First-principles data

According to r2SCAN meta-GGA, the (11-20) surface of NiZnSb2 (space group P-3m1) (no spin) has a surface energy of 0.59 J m⁻².
According to r2SCAN+rVV10, a (10-1)-oriented monoclinic Sc5Te6 surface (space group C2/m) has a surface energy of 0.51 J m⁻².
At the r2SCAN meta-GGA level, a (21-30)-oriented hexagonal MnFeGa surface (space group P63/mmc) shows a surface energy of 1.77 J m⁻².
According to r2SCAN meta-GGA, a (101)-oriented monoclinic ScHf5N5 surface (space group C2/m) has a surface energy of 1.73 J m⁻².
According to r2SCAN meta-GGA, a (211)-oriented tetragonal TiCo4Be3 surface (space group P4/mmm) (no spin) has a surface energy of 3.17 J m⁻².
According to r2SCAN meta-GGA, the (11-21) surface of TiWSi (space group P-62m) has a surface energy of 2.40 J m⁻².
At the r2SCAN meta-GGA level, the (10-10) facet of hexagonal titanium silicon carbide (Ti3SiC2) (space group P63/mmc) shows a surface energy of 2.07 J m⁻².
At the r2SCAN meta-GGA level, a (100)-oriented monoclinic Mg6Ag3Cd surface (space group P21/m) shows a surface energy of 0.89 J m⁻².
According to r2SCAN meta-GGA, a (001)-oriented tetragonal W11Al4 surface (space group P42/mnm) has a surface energy of 2.80 J m⁻².
According to r2SCAN meta-GGA, a (10-17)-oriented rhombohedral Ti5C4O surface (space group R-3m) has a surface energy of 1.83 J m⁻².
At the r2SCAN meta-GGA level, the (110) surface of W5Pt3 (space group Cmmm) shows a surface energy of 2.89 J m⁻².
At the r2SCAN meta-GGA level, a (112)-oriented beta-mercuric chromate surface (no spin) shows a surface energy of 0.24 J m⁻².
According to r2SCAN meta-GGA, a (10-12)-oriented hexagonal ordered Ta0.75Nb0.25C surface (space group P-6m2) has a surface energy of 2.59 J m⁻².
At the r2SCAN meta-GGA level, a (102)-oriented monoclinic BaPd2SnSb surface (space group P21/m) shows a surface energy of 0.77 J m⁻².
According to r2SCAN+rVV10, the (10-1) surface of Y5Ir2O12 (space group C2/m) has a surface energy of 1.50 J m⁻².
According to r2SCAN meta-GGA, a (112)-oriented tetragonal LaMgSi2 surface (space group I41/amd) has a surface energy of 1.04 J m⁻².
According to r2SCAN+rVV10, a (012)-oriented orthorhombic BaSnS3 surface (space group Pnma) has a surface energy of 0.59 J m⁻².
According to r2SCAN+rVV10, the (010) surface of Hg2BeTe3 (space group Cc) has a surface energy of 0.33 J m⁻².
According to r2SCAN meta-GGA, a (11-21)-oriented hexagonal Sc3Pd2In3 surface (space group P-62m) has a surface energy of 1.18 J m⁻².
According to r2SCAN meta-GGA, a (102)-oriented tetragonal ordered Hg0.5Cd0.5Te surface (space group I-42d) has a surface energy of 0.21 J m⁻².
According to r2SCAN+rVV10, a (11-2)-oriented monoclinic Cs2GeSe3 surface (space group C2/m) has a surface energy of 0.27 J m⁻².
According to r2SCAN+rVV10, a (110)-oriented cubic Sc2RhGa surface (space group Fm-3m) has a surface energy of 1.52 J m⁻².
According to r2SCAN meta-GGA, the (101) facet of orthorhombic calcium magnesium silicide (CaMgSi) (space group Pnma) has a surface energy of 0.91 J m⁻².
At the r2SCAN meta-GGA level, a (001)-oriented tetragonal NbPd6In surface (space group P4/mmm) shows a surface energy of 1.48 J m⁻².